First-principles data

PET-OMat-S (machine-learned potential) predicts that ScYN2 [Pmm2] has an energy of formation of -1.82 eV per atom.
HSE06 predicts that AgCuSrSiSSe₃ [P1] (keeping the SrCuAgGeSSe₃ lattice) has a theoretical band gap of 1.66 eV.
r²SCAN gives In₂ZrY₂ [Immm] a resistivity at 300 K of 75.9 μΩ cm.
HSE06+D3 predicts that CuAu-ordered AlCuSe₂ (ε = +1.6% along [110], all other strain components zero) has a lowest optical phonon at the zone centre (negative if imaginary) of 59.97 cm⁻¹.
r²SCAN predicts that ZrCaP₂ [R3̄m] has a resistivity times mean free path, ρλ (along c) of 82.73 10⁻¹⁶ Ω m².
PBEsol gives SnHgCuAgS₄ [I4̄] an elastic constant C44 of 27.54 GPa, a Poisson's ratio (Hill average) of 0.368, a longitudinal speed of sound in a polycrystal of 4.047 km/s, a transverse speed of sound in a polycrystal of 1.847 km/s and an elastic Debye temperature of 220.2 K.
HISS predicts that AlGa₂InSb₃As [P1] has a bulk modulus of 61 GPa.
HSE06 gives MgCaRb₂As₂ [P4̄m2] a theoretical band gap of 1.79 eV.